Formula; Symmetry; Functional; Remark; Pugh ratio (K/G); Longitudinal sound velocity [km s⁻¹]; v_t [km s⁻¹]; Debye velocity [km s⁻¹]; Debye temp. [K]; κ_ph,min [W/(m K)]
CuTeSe4; P2/c; r2SCAN+rVV10; metallic, and in good metals electrons carry most of the heat; 2.32; 3.16; 1.66; 1.85; 188; 0.42
BaMgMo2O8; P-3m1; r2SCAN; -; 2.50; 4.86; 2.48; 2.78; 323; 0.83